chalcopyrite zinc silicon phosphide was studied in r2SCAN+rVV10, where its theoretical energy gap equals 1.49 eV. In the lab, it shows a band gap of 2.08 eV (300 K, pseudodirect, reflectance spectra). NaLaSe4 (space group P4/nbm) (temperature: 600, carriers: electrons, doping: 19) was studied in AMSET, without screening, in r2SCAN with spin-orbit coupling, where its AMSET thermopower at n = 10¹⁹ cm⁻³ and T = 600 K equals -543 μV/K. Within r2SCAN meta-GGA, Al2CS (space group I-42d, tetragonal) is found to have a TDDFT absorption depth at 30.4 nm of 119.0 nm, a TDDFT absorption depth at 58.4 nm of 25.8 nm, a TD-DFT reflectivity R at λ = 30.4 nm of 0.34 % and a TD-DFT reflectivity R at λ = 58.4 nm of 10.3 %. Pt5ZnGe (space group P4/mmm) was studied in r2SCAN meta-GGA, where its total magnetic moment per atom equals 0.00 Bohr magnetons per atom. La2PtSi2 (space group C2/m, monoclinic) was studied in r2SCAN meta-GGA, where its heat of formation equals -1.01 eV/atom. AgGaTeS (space group Cc, monoclinic) was studied in r2SCAN+rVV10, where its r2SCAN-BTE phonon thermal conductivity at 300 K, maximised over all directions equals 1.09 W/m-K. Within r2SCANh, Ba4Nb2WO12 (space group R3m, rhombohedral) is found to have a static relative permittivity of 140.8. LiHgVO4 (space group Cmcm, orthorhombic) was studied in r2SCAN+rVV10, where its total magnetic moment per atom equals 0.00 Bohr magnetons per atom. Within r2SCAN+rVV10, La3ZnSi2 (space group Pnma, orthorhombic) is found to have a compression modulus of 53 GPa. Ba3MoO6 (space group P2_1/c, monoclinic) was studied in r2SCAN meta-GGA, where its heat of formation equals -2.80 eV/atom. chalcopyrite cadmium germanium phosphide (space group I-42d, tetragonal) was studied in ensemble Monte Carlo (on r2SCAN's valleys corrected by HSE06), where its average electron velocity over the first 50 nm at 100 kV/cm equals 2.09 10⁷ cm/s and its electron vd (100 kV/cm) equals 0.59 10⁷ cm/s. Zn2TeSe (space group P-4m2, tetragonal) was studied in HSE06 hybrid DFT, where its theoretical energy gap equals 1.99 eV. In the lab, ZnSe0.5Te0.5 (alloy, F-43m) shows a band gap of 2.3 eV. CaBi2Se4 (space group R-3m, rhombohedral) (pair: Bi Ca) was studied in a learned potential, in random cells that it relaxed and DFT didn't, where its ordering energy ΔE_ord from a machine-learned interatomic potential, in cells optimised with that potential and not with DFT equals 26 meV atom⁻¹. BiMn2O6 (space group P-31m, trigonal) was studied in r2SCAN meta-GGA, where its theoretical energy gap equals 0.00 eV. magnesium zirconate (space group R3c, rhombohedral) was studied in HSE06 hybrid DFT, where its theoretical energy gap equals 6.51 eV. Within HSE06 hybrid DFT, Y3Au3Sb4 (space group I-43d, cubic) is found to have a theoretical direct band gap of 1.12 eV, a theoretical band gap with SOC of 0.90 eV, a mass density of 9.26 g/cm3 and an energy relative to the most stable decomposition products of -59 meV atom⁻¹. Measurements on Y3Au3Sb4 (I-43d) find a density of 9.35 g/cm³ (directly measured density).